Task: estimate the LDA result for Lu4SeS3 in Pm-3m (remark: doubtful: it includes the strain energy of another functional's geometry).
Answer: ΔH_mix relative to LuS (Fm-3m) and LuSe (Fm-3m) 22.96 meV/atom